r²SCAN run on Sr2Ca17 in R-3m, #166 finished: magnetic moment per atom = 0.0 μ_B/atom
r2SCAN+rVV10 run on TlAgHfSe2S in P21/m, #11 finished: calculated smallest direct gap = 0.98 eV, calculated band gap including spin-orbit coupling = 0.88 eV
r²SCAN run on Sc3CoAu2 in P4/mmm, #123 finished: atomic volume = 18 A^3/atom
r²SCAN run on La2ScMgO in P4/mmm, #123 finished: L* value = 81, a* (CIELAB colour) = -1, b* coordinate in CIELAB colour space = 5, CIELAB chroma C* = 5
r²SCAN run on La2Zn7In in P-4m2 finished: absolute value of the nuclear quadrupole coupling constant of indium = 171 MHz, highest ν_NQR(In) = 28.5 MHz
r2SCAN+U run on CsMo4O4(P3O10)(P2O7)2 in P-1, #2 finished: minimum phosphorus–oxygen bond distance d_min = 1.49 Å, minimum molybdenum–oxygen bond distance d_min = 1.65 Å, minimum cesium–oxygen bond distance d_min = 3.07 Å
HSE06 run on potassium sulfite in P-3m1, #164 finished: calculated band gap = 6.4 eV
r2SCAN+U shifted to the HSE06 gap run on HoMnTeO6 in C2/c finished: long-wavelength index of refraction = 1.94, optical permittivity ε_opt = 3.75, refractive index at a wavelength of 589 nm = 1.98, birefringence Δn at long wavelengths = 0.158, birefringence at 589 nm = 0.177, Abbe coefficient = 31
r²SCAN run on Sr2Ga3Al4Si in P-4m2, #115 finished: occupation n_3p per Si atom = 2.9, EF-referenced center of mass of the occupied Si 3p partial DOS = -3.54 eV
r²SCAN run on CePtIn4 in Cmcm, #63 finished: Ce 5d partial density of states at the Fermi level per eV per Ce atom = 0.44, Ce 4f partial density of states at the Fermi level per eV per Ce atom = 0.45, Pt 5d partial density of states at the Fermi level per eV per Pt atom = 0.14, In 5s partial density of states at the Fermi level per eV per In atom = 0.046, In 5p partial density of states at the Fermi level per eV per In atom = 0.21
r2SCAN+rVV10 run on ordered Sr2.5Ca0.5As2 in Immm, #71 finished: Sr 4d partial density of states at the Fermi level per eV per Sr atom = 0.004, Ca 3d partial density of states at the Fermi level per eV per Ca atom = 0.002, As 4s partial density of states at the Fermi level per eV per As atom = 0.001, As 4p partial density of states at the Fermi level per eV per As atom = 0.036
r²SCAN run on BaTm2CuO5 in Pnma finished: energy offset ΔE to the next same-spin valence band = 0.00 eV